DFT results

LDA run on ZnPbTe2 (P4/mmm) finished: density of states within about 0.2 eV of the Fermi level = 0.312 states/eV per atom, mean Fermi velocity = 5.525 10⁵ m/s
GGA-PBEsol run on TaNbRu₂Co₂ (Imm2, #44) finished: density of states within about 0.2 eV of the Fermi level = 1.337 states/eV per atom
vdW-DF3-opt2 run on CaAuGa₆ (P4/mmm, #123) finished: density of states within about 0.2 eV of the Fermi level = 0.306 states/eV per atom
GGA-PBEsol run on YHfGe (P4/nmm, #129) finished: density of states within about 0.2 eV of the Fermi level = 0.813 states/eV per atom, shear modulus (Hill average) = 47.59 GPa, Young's modulus (Hill average) = 121.8 GPa, elastic constant C11 = 137.8 GPa, elastic constant C12 = 82.84 GPa, elastic constant C13 = 51.60 GPa
HSE run on A15 Ta₃Sn finished: density of states within about 0.2 eV of the Fermi level = 0.706 states/eV per atom
LDA run on Nb₂C (P3̄m1, #164) finished: density of states within about 0.2 eV of the Fermi level = 0.497 states/eV per atom
TM run on SiAs (Pnnm, #58), pressurized to 8 GPa finished: density of states within about 0.2 eV of the Fermi level = 0.247 states/eV per atom
GGA-PBEsol run on tetragonal CsO2 (I4/mmm), +2.4% biaxial strain in the (001) plane, other dimensions held (remark: doubtful: the average over energy may be far from the value at the Fermi level itself, and can even change the other way) finished: density of states within about 0.2 eV of the Fermi level = 2.228 states/eV per atom
r²SCAN+D3(BJ) run on ordered Si₀.₅Ge₀.₁₂₅Sn₀.₃₇₅ (P3m1, #156), (0001) in-plane biaxial strain of +1.6% finished: density of states within about 0.2 eV of the Fermi level = 0.026 states/eV per atom, energy relative to the unstrained cell = 6.160 meV/atom, mean in-plane stress, positive in tension = 2.357 GPa
GGA-PBEsol run on A15 V₃Sn (Pm3̄n, #223), (111) in-plane biaxial strain of -1% (remark: doubtful: the average over energy may be far from the value at the Fermi level itself, and can even change the other way) finished: density of states within about 0.2 eV of the Fermi level = 1.531 states/eV per atom
HSE run on Mn₄AlC₂As (P6̄m2, #187), ferromagnetically ordered finished: density of states within about 0.2 eV of the Fermi level = 0.335 states/eV per atom, spin polarisation near the Fermi level = 1.63 %, largest spin moment on one atom = 3.402 μB
r²SCAN run on Bi5GeS4 (I4/m) finished: density of states within about 0.2 eV of the Fermi level = 0.538 states/eV per atom